Computed values

LiTlF4 (R-3m) / GGA-PBE / theoretical density: 6.153 g/cm3 / average nearest-neighbour interatomic distance: 2.072 Å / unit cell dimension a: 4.033 Å / lattice parameter c: 16.52 Å / average Tl-site bond length (2 nearest neighbors): 2.079 Å